First-principles data

## C (Fd-3m), (111) surface, 8.2 Å film, hydrogen-capped
HSE03 results
VBM depth below vacuum: 4.09 eV

## CuSn3O4, two-dimensional crystal
PBE+D3(BJ) results
remark: doubtful: it includes the strain energy of another functional's geometry
E_mix (reference: SnO and CuO sheets of the same type): 9.505 meV atom⁻¹

## CsNa4Ba (P-6m2)
PBEsol results
average DOS within approximately ±0.4 eV of the Fermi level: 0.761 states/eV per atom

## tetragonal SrPbZrTiO6 (I-4, no. 82), (100) surface plane, 11.4 Å thick film
revPBE results
electron affinity (EA): 2.98 eV